First-principles data

| Crystal | Space group | Case | Theory | Remark | Result |
|---|---|---|---|---|---|
| In5AlP4Bi2 | P3m1 | - | DFT-LDA | - | density of states within about 0.4 eV of the Fermi level 0.160 states/eV per atom |
| Sc3Ag3VSe8 | R-3m | - | r2SCAN meta-GGA | - | density of states within about 0.4 eV of the Fermi level 0.390 states/eV per atom; spin polarisation near the Fermi level 38.68 %; largest spin moment on one atom 1.603 μB |
| ZrV3S5Te3 | No. 156 | at the lattice parameters of ZrMo3S5Te3 | HSE06+D3(BJ) | - | density of states within about 0.4 eV of the Fermi level 0.193 states/eV per atom; spin polarisation near the Fermi level 41.55 %; largest spin moment on one atom 1.359 μB |
| Al2W2O7 | C2/m | on the lattice of Al2Hf2O7 | r2SCAN meta-GGA | - | density of states within about 0.4 eV of the Fermi level 0.492 states/eV per atom |
| Cr2Pd3Pt3 | No. 69 | in the ferromagnetic phase | N12 | - | density of states within about 0.4 eV of the Fermi level 1.175 states/eV per atom; spin polarisation near the Fermi level 54.00 %; largest spin moment on one atom 2.569 μB |
| CuVO3 | Im-3 | - | DFT-LDA | - | density of states within about 0.4 eV of the Fermi level 0.547 states/eV per atom |
| In2SnGeGa2S6 | No. 38 | - | DFT-LDA | - | density of states within about 0.4 eV of the Fermi level 0.361 states/eV per atom |
| BaO6 | C2/c | - | BEEF-vdW | - | density of states within about 0.4 eV of the Fermi level 0.708 states/eV per atom |
| CaY2Au2AgIn3 | Imm2 | - | DFT-LDA | - | density of states within about 0.4 eV of the Fermi level 0.455 states/eV per atom |
| La3NbSb5 | No. 193 | - | DFT (PBEsol) | doubtful | density of states within about 0.4 eV of the Fermi level 0.613 states/eV per atom |
| UPt4B | No. 191 | +1.5% (11-20) biaxial strain, out-of-plane dimension fixed | HISS | doubtful: the cells may be in different spin or electronic states, so their differences needn't come from the stated change | density of states within about 0.4 eV of the Fermi level 0.280 states/eV per atom; spin polarisation near the Fermi level 3.59 %; largest spin moment on one atom 2.053 μB |
| Mn3Pt12Cu | No. 123 | - | r²SCAN+rVV10 | - | density of states within about 0.4 eV of the Fermi level 0.719 states/eV per atom; spin polarisation near the Fermi level 5.82 %; largest spin moment on one atom 4.100 μB |
| BaPdSi | No. 198 | - | OFR2 | - | density of states within about 0.4 eV of the Fermi level 0.337 states/eV per atom |
| Ni2Au3CuSn6 | No. 162 | P-31m-ordered, unlike-pair fraction 33% | r2SCAN meta-GGA | - | density of states within about 0.4 eV of the Fermi level 0.367 states/eV per atom; energy relative to the P-31m order with 67% unlike pairs 0.250 meV/atom |
| Ni4AgPdSn8 | No. 12 | -3% (001) biaxial strain, out-of-plane dimension fixed | HISS | - | density of states within about 0.4 eV of the Fermi level 0.230 states/eV per atom; energy relative to the unstrained cell 29.14 meV/atom; mean in-plane stress, positive in tension -8.815 GPa |
| Nb3Ru5Ni4 | No. 47 | (100) plane strained biaxially by -2% | r2SCAN meta-GGA | - | density of states within about 0.4 eV of the Fermi level 0.770 states/eV per atom; energy relative to the unstrained cell 13.46 meV/atom; mean in-plane stress, positive in tension -8.330 GPa |
| Nb2RuIrO8 | No. 44 | (001) plane strained biaxially by +1.5% | TPSS | - | density of states within about 0.4 eV of the Fermi level 0.242 states/eV per atom; spin polarisation near the Fermi level -31.72 %; largest spin moment on one atom 0.634 μB |
| Ta4MoSe10 | Cm | - | vdW-DF-cx | - | density of states within about 0.4 eV of the Fermi level 0.475 states/eV per atom |
| MnFe8Ni3 | Pmmm | at 7.5 GPa | DFT (PBEsol) | - | density of states within about 0.4 eV of the Fermi level 1.161 states/eV per atom; spin polarisation near the Fermi level -26.89 %; largest spin moment on one atom 2.772 μB |
| Si3CGe2 | No. 115 | - | r2SCAN meta-GGA | - | density of states within about 0.4 eV of the Fermi level 0.072 states/eV per atom |
| Sc6Bi2SbTe3 | C2/m | -1.5% biaxial strain in the (001) plane | MS1 | - | density of states within about 0.4 eV of the Fermi level 0.521 states/eV per atom |
| HfTiMo2Si8 | No. 3 | - | DFT-LDA | - | density of states within about 0.4 eV of the Fermi level 0.355 states/eV per atom |
| ScU3Cu8Si8 | No. 107 | (001) plane strained biaxially by +4.5% | HSE06 hybrid DFT | - | density of states within about 0.4 eV of the Fermi level 0.286 states/eV per atom; spin polarisation near the Fermi level 17.04 %; largest spin moment on one atom 2.106 μB |
| Mg2Ga | No. 190 | at a pressure of 8 GPa | OFR2 | - | density of states within about 0.4 eV of the Fermi level 0.301 states/eV per atom |